r²SCAN+rVV10 run on SiH2I2 adsorbed on hydroxylated bixbyite Y2O3(111), with 3.1 bridging OH per nm², coverage 0.52 per nm², intact (remark: at best metastable, as a reacted form is lower in r2SCAN+rVV10) finished: shortest adsorbate–surface I–Y distance = 3.41 angstrom, shortest adsorbate–surface H–Y distance = 2.38 angstrom, shortest adsorbate–surface Si–O distance = 1.69 angstrom, largest change in I–Si bond distance upon adsorption = 0.222 angstrom, largest change in Si–H bond distance upon adsorption = 0.046 angstrom